Computed values

| Compound | System | Theory | Remark | Result |
|---|---|---|---|---|
| amorphous SiO2 with 4.1 OH per nm² | reaction O-H* + AlMe2(OiPr) → O-AlMe2* + iPrOH (AlMe2(OiPr) = isopropoxodimethylaluminium) at a full inhibitor layer of bis(dimethylamino)dimethylsilane (bound by SiMe2(NMe2)2 + H* → SiC4H12N* + C2H7N; 2.1 per nm²), 1.45 nm² cell | rev-vdW-DF2//r2SCAN+rVV10 | not checked against measurements; one patch of a glass that a learned potential made; the slab has a lower form | reaction energy to the adsorbed products, relative to the separated reactants -1.02 eV; reaction energy to the fully separated products, referenced to the separated reactants -0.20 eV |
| reaction SiIN(CH3)2* → N(CH3)2* + SiI* on Si/Ti-terminated C54-TiSi2(131) (axes a < b < c) | - | r2SCAN+rVV10//rev-vdW-DF2 | not checked against measurements; a bond is so stretched that an adsorbate may be little more than its pieces; the surface itself rearranges | reaction energy with each species adsorbed separately 0.97 eV |